Computed values

Formula  Symmetry  Functional  Optical reflectivity R at 450 nm [%]  Optical reflectivity R at 550 nm [%]  Optical reflectivity R at 633 nm [%]  Optical reflectivity R at 650 nm [%]
MnNiCuIn  F4̄3m  DFT-r2SCAN  44  42  54  56
Sc6Pd2In  Immm  DFT-r2SCAN  45  52  57  57
FeCo₆Ga  P6̄m2  DFT-r2SCAN  65  63  63  64
IrPdZnIn  Pmmm  DFT-r2SCAN  49  54  57  57
ScAu₂Sn  Cmcm  DFT-r2SCAN  58  59  62  62
In5Te  Cmmm  DFT-r2SCAN  73  73  75  75
Cr₂MnCo  F4̄3m  DFT-r2SCAN  57  57  56  56
Hf₃Rh₂Sn₃  P6̄2m  DFT-r2SCAN  51  52  55  56
ZrRuSn  P4/nmm  DFT-r2SCAN  46  49  44  43
Rb₄InGe₃Br₁₂  Im3̄m  r²SCAN+rVV10  30  32  24  22
Ca₂LaAg₃  Cmmm  DFT-r2SCAN  47  47  53  56
NiPdS₂  P4̄m2  DFT-r2SCAN  44  46  46  46
Nb₆RuZn  I4/mmm  DFT-r2SCAN  57  64  64  64
PtBeSi  Pnma  DFT-r2SCAN  47  48  47  47
Ba2Pt6SiP  R-3m  DFT-r2SCAN  48  49  46  46
Sc₃Pd  Immm  DFT-r2SCAN  46  53  54  55